First-principles data

Cu (001) surface, thickness t = 10.7 Å
functional: LDA
remark: doubtful: it includes the strain energy of another functional's geometry
surface energy: 2.00 J/m2
expt.: Cu (Fm-3m): mean surface energy 1.65 J/m²

W2MoSi6 (C2/m), (100) surface, 17.6 Å film
functional: rev-vdW-DF2
remark: doubtful: it includes the strain energy of another functional's geometry
surface energy: 2.67 J/m2